DFT results

TaHfNb2C2N2 (space group C2/m, No. 12)
functional: SevenNet-0 (machine-learned potential)
formation energy: -1.0 eV per atom

Ta2Sn2O7 (space group C2/m, No. 12)
functional: GGA-PBEsol
formation energy: -2.3 eV per atom

Nb3Ga4 (space group Immm)
functional: mBEEF
remark: doubtful: it includes the strain energy of another functional's geometry
formation energy: -0.3 eV per atom

YPtAu4 (space group F-43m)
functional: LDA
formation energy: -0.4 eV per atom

NiZrSi (space group Pnma, No. 62)
functional: SOGGA
formation energy: -1.0 eV per atom

Cu2CaO2 (space group I41/amd, No. 141)
functional: MACE-MPA-0 (machine-learned potential)
formation energy: -1.5 eV per atom

CaRbCsH4 (space group Cmcm, No. 63)
functional: PET-OMat-S (machine-learned potential)
formation energy: -0.3 eV per atom

Sr2Ba2Mg2P2BiSb (space group Cm)
functional: BLYP
remark: doubtful: it includes the strain energy of another functional's geometry
formation energy: -1.1 eV per atom